First-principles data

Formula & System & Theory & Remark & ¹⁷O C_Q [MHz] & Asymmetry η_Q of the quadrupole coupling tensor \\
\hline
a-GaZnO (Ga:Zn = 1:2) & O atom (neighbours Ga at 1.82 Å (which has 4 O), Ga at 1.89 Å (4 O), Ga at 1.91 Å (4 O); 2.5 Å from the defect) at an O vacancy (charge +2; the missing O was bonded to 2 Ga and 2 Zn; nearest metals Zn at 2.1 Å, Ga at 2.2 Å, Ga at 2.5 Å, Zn at 2.6 Å and Zn at 3.1 Å) & HSE06 on r²SCAN geometries & such values missed their lab check; a learned potential made the glass; includes a lasting rearrangement of the glass & 6.56 & 0.23 \\